Computed values

Q: What does HISS give for Zn substituting for Si near the a-SiO₂/a-InGaZnO₄ interface (interface 2, depth 0.8 Å into a-SiO₂, 4 oxygen neighbors) (remark: one site in one model; a metastable level in HSE06; includes a wider rearrangement of the stack; not converged with the cell's size; the same calculation in HSE06 missed its lab check)?
A: The Fermi level above the amorphous InGaZnO₄ VBM at which charge states -1 and -2 have equal formation energy is 2.19 eV.

Task: estimate the TASK result for an O vacancy with 2 Al in place of 2 Hf beside it near the interface of amorphous HfO2 on amorphous InGaZnO4 (5.7 Å into the amorphous HfO2 from interface 1) (remark: one site in one model; a metastable level in HSE06; the defect moves or rebonds away from this site; includes a wider rearrangement of the stack; the same calculation in HSE06 missed its lab check).
Answer: Fermi level above the amorphous InGaZnO₄ VBM at which charge states +2 and +1 have equal formation energy 1.09 eV

Task: estimate the HSE06 result for defect complex of an oxygen vacancy and an added nitrogen atom near the a-Al₂O₃/a-InGaZnO₄ heterointerface (z = 2.0 Å into amorphous Al₂O₃, with z = 0 at interface 2) (remark: one site in one model; a metastable level; the glass itself may hold the carrier; this method missed its lab check).
Answer: Fermi level above the amorphous InGaZnO₄ VBM at which charge states +3 and +2 have equal formation energy 0.52 eV